Simulation summary

Within r2SCAN, MgZr2H6 in No. 164 is found to have a first-stage gravimetric H2 release capacity of 0.95 %.